At the HSE06 level, the zinc–iron complex (Zn$_{Ga}$–Fe$_{Ga}$) in hexagonal GaN (charge 0, spin 2, about C1 symmetry, nucleus: Ga with 4 N at 1.94 to 1.96 Å, 3.2 Å from the atom with the most spin) shows a ⁶⁹Ga nuclear quadrupole coupling eQV_zz/h of 9.25 MHz, an asymmetry parameter of the electric-field-gradient (EFG) tensor of 0.25, a net spin within the atom's Voronoi cell of 0.015 electrons, a N$_s$↑ − N$_s$↓ in the atom's PAW sphere of 0.005 electrons, an integrated p spin density inside the atomic PAW sphere of 0.013 electrons and a d-orbital spin population in the atom's PAW sphere of -0.001 electrons. According to r2SCAN on HSE06 geometries, Ca on Ga's site next to F on O's site in β-Ga2O3 (C2/m) (charge +1, spin 1/2, on the O site with 3 Ga at a mean 1.91 Å and the Ga site with 6 O at a mean 2.00 Å, about C1 symmetry, nucleus: Ga with 4 O at 1.80 to 1.90 Å, 1.9 Å from the atom with the most spin) has a ⁶⁹Ga nuclear quadrupole coupling eQV_zz/h of 30.9 MHz and a net spin within the atom's Voronoi cell of -0.005 electrons.